Simulation summary

Task: estimate the GLLB-SC result for a two-dimensional structure of As2Te3 (under an in-plane biaxial strain of +4.8%).
Answer: conduction-band effective mass 0.13 m₀

Q: What does PBE give for LaScSi2O7 [C2, #5]?
A: The conduction-band effective mass is 2.47 m₀.

Q: What does RPBE give for Mg3SeTe2 [P3m1, #156]?
A: The conduction-band effective mass is 0.21 m₀.

Task: estimate the PBE result for Na6Cl5Br [Cmmm, #65] (under biaxial strain of -0.5% in the (010) plane).
Answer: conduction-band effective mass 0.39 m₀

Q: What does PBE give for Ba2TiSnO6 [P4/mmm, #123] (remark: doubtful)?
A: The conduction-band effective mass is 0.41 m₀.

Task: estimate the optB88-vdW result for LiAgCl2 [R3m].
Answer: conduction-band effective mass 0.42 m₀

Task: estimate the PBEsol result for ScInGa2O6 [R3] (+0.8% biaxial strain in the (0001) plane).
Answer: conduction-band effective mass 0.28 m₀

Q: What does r2SCAN give for Na4AgF3Br2 [Immm, #71]?
A: The conduction-band effective mass is 0.57 m₀.

Task: estimate the optB88-vdW result for Li3AsO4 [Pmn21, #31].
Answer: conduction-band effective mass 0.62 m₀

Q: What does PBEsol give for CaSO4 [F-43m] (at 2 GPa)?
A: The conduction-band effective mass is 0.71 m₀.

Task: estimate the RPBE result for CdZnGa4O8 [F-43m].
Answer: conduction-band effective mass 0.20 m₀

Task: estimate the PBE result for ordered In0.25Ga0.75N [P3m1, #156] (under uniaxial strain of -2.4% in the [0001] direction).
Answer: conduction-band effective mass 0.11 m₀